crystal  symmetry  method  remark  mixing energy relative to SrZrO3 and CaZrO3 in the Pnma structure [meV per atom]
Zr4Ca3SrO12  Pm  DFT-HSE06  doubtful: it includes the strain energy of another functional's geometry  6.691